First-principles data

* strontium vanadium nitride Sr3VN3 (Cmcm): MACE-MPA-0 (machine-learned potential) enthalpy of formation -0.90 eV atom⁻¹
* C18H8N4Te2 (C2/m): r²SCAN+D3(BJ)-ATM enthalpy of formation 0.13 eV atom⁻¹
* tin antimonide SnSb3 (R-3m): HSE06 (remark: doubtful: it includes the strain energy of another functional's geometry) enthalpy of formation 0.01 eV atom⁻¹
* Nb-Ru-Al compound NbRuAl (Amm2): r²SCAN enthalpy of formation -0.41 eV atom⁻¹
* tungsten tantalum telluride WTa3Te8 (P-6m2): SCAN (remark: doubtful: it includes the strain energy of another functional's geometry) enthalpy of formation -0.24 eV atom⁻¹
* GaAl4P2As3 (R3m): SevenNet-l3i5 (machine-learned potential) enthalpy of formation -0.52 eV atom⁻¹
* magnesium copper hafnium selenide MgCu2HfSe4 (I-4): r²SCAN enthalpy of formation -0.91 eV atom⁻¹
* zirconium titanium ruthenium nitride Zr4TiRuN6 (Amm2): r²SCAN enthalpy of formation -1.44 eV atom⁻¹
* sodium indium oxide NaInO2 (R-3m): r²SCAN enthalpy of formation -1.92 eV atom⁻¹
* Pb5CdSe3Te3 (P3m1): HSE06 enthalpy of formation -0.51 eV atom⁻¹
* Co-Ga-Al compound CoGaAl (P42/mmc): BEEF-vdW enthalpy of formation -0.32 eV atom⁻¹
* V-Al compound VAl4 (I4/m): HSE06 enthalpy of formation -0.19 eV atom⁻¹
* platinum tin molybdenum telluride PtSnMoTe6 (P3m1): rev-vdW-DF2 enthalpy of formation -0.11 eV atom⁻¹
* calcium magnesium selenide Ca5MgSe6 (P-62m): PET-OMat-S (machine-learned potential) enthalpy of formation -1.78 eV atom⁻¹
* Pr2SeH4 (R-3m): MACE-MPA-0 (machine-learned potential) enthalpy of formation -0.99 eV atom⁻¹
* Li2MgSiTe4 (I-4): r²SCAN enthalpy of formation -0.76 eV atom⁻¹